[RPBE//rev-vdW-DF2] the reaction MoO2Cl2* + H* → MoO2Cl* + HCl* on Mo(321) precovered with 10.8 H per nm², 1.11 nm² cell (remark: the layer rearranges into a higher form than its reference, and a lower one may exist; only an estimate, as no saddle converged; the clean surface's value is doubtful): ΔEa,app (covered − clean), with gas-phase reference states = 1.69 eV
[RPBE//rev-vdW-DF2] reaction Ru(C6H6)(chd)* → Ru(cyclo[CCHCHCHCHCH])(chd)* + H* on Ru(0001) precovered with 7.5 NH per nm², 1.59 nm² cell, chd: 1,3-cyclohexadiene (remark: it binds differently on the clean surface): ΔEa,app (covered − clean), with gas-phase reference states = 1.02 eV